We ran rev-vdW-DF2 on a 2-atom Mo cluster on Si(100)-(2×1), with one Cl on each dimer atom (lowest form found, including any reaction with the surface) (remark: the same calculation in r2SCAN+rVV10 missed its lab check; an atom lies within the surface; may include a change of the surface itself; includes the cost of raising sunken adatoms to the surface; it reacts with the surface, and a lower structure may well be missing) and found that its energy released per atom when isolated adatoms aggregate into the cluster (positive if exothermic) is 0.87 eV.